According to LDA, a (100) film of SnSb (about 9 Å thick) has a mean density of states in a window of roughly ±0.2 eV centred on EF of 0.440 states/eV per atom. At the PBE+D3(BJ) level, the (11-20) ordered GaTe0.5Se0.5 surface (R-3m, No. 166) (5.9 Å thin film) (remark: doubtful) shows a mean density of states in a window of roughly ±0.2 eV centred on EF of 0.490 states/eV per atom. At the GGA-PBEsol level, HfNb2CN2 (Imm2, No. 44) shows a mean density of states in a window of roughly ±0.2 eV centred on EF of 0.309 states/eV per atom. According to GGA-PBE, the (100) ordered NiGe0.5Si0.5 surface (Pmn2_1, No. 31) (5.0 Å thin film) has a mean density of states in a window of roughly ±0.2 eV centred on EF of 0.500 states/eV per atom. According to PBE+D3(BJ), an atomically thin sheet of NiPS3 (C2/m, No. 12) (2 layers thick) (remark: not the ground state) has a mean density of states in a window of roughly ±0.2 eV centred on EF of 0.265 states/eV per atom, a spin polarization near the Fermi level of -2.71 % and a largest atomic spin magnetic moment of 1.202 μ_B. At the r²SCAN level, a slab model of the (0001) surface of Co (roughly 8 Å in thickness, outermost Co sites occupied by Pd) shows a mean density of states in a window of roughly ±0.2 eV centred on EF of 0.825 states/eV per atom, a spin polarization near the Fermi level of -58.65 % and a largest atomic spin magnetic moment of 2.010 μ_B. According to GGA-PBEsol, L12 AuCu3 (Pm-3m) has a mean density of states in a window of roughly ±0.2 eV centred on EF of 0.293 states/eV per atom and a mean Fermi speed of 8.471 10⁵ m/s. According to WC, the (10-10) MnBi surface (P6_3/mmc, No. 194) (11.2 Å thin film) has a mean density of states in a window of roughly ±0.2 eV centred on EF of 0.483 states/eV per atom, a spin polarization near the Fermi level of -7.42 % and a largest atomic spin magnetic moment of 3.766 μ_B.